Crystal  Symmetry  Case  Theory  Remark  Result
Al35SbAs36  P-3m1, #164  -  r²SCAN  -  shear modulus 42 GPa; E 109 GPa
Hf4CN3(01-18) surface  R-3m, #166  -  r²SCAN  -  r2SCAN energy change on adsorption of H2 without dissociation -0.13 eV
LiNbO2  P63/mmc  (0001) surface  HSE06, as a correction to r2SCAN+rVV10  -  HSE06 ionization potential 1.39 eV; HSE06 electron affinity -1.02 eV
Ca6TaO8(311) surface  Fm-3m, #225  -  r²SCAN  -  specific surface energy 0.9 J/m^2
Tb2FeCo3  R-3m, #166  -  r²SCAN  -  D_calc 9.76 g/cc; signed distance to the hull of all other phases (positive above) 43 meV/atom; N(EF) 0.52 per eV per atom
Sr16GeSi7O32  P1  -  r2SCAN0  -  D_calc 4.66 g/cc; signed distance to the hull of all other phases (positive above) 2 meV/atom
Nb2OsB2(212) surface  P4/mnc, #128  -  GGA-PBEsol  -  WF 4.4 eV
L11 NiCu  -  -  r²SCAN  the magnetic order is undecided  maximum atomic magnetic moment μ_max 0.45 μ_B; volume magnetization μ0M 0.00 T; magnitude of the spin polarisation P at the Fermi energy 0.00 %; magnetic energy difference ΔE = E_other − EFM (lowest-energy other order) -3 meV per magnetic atom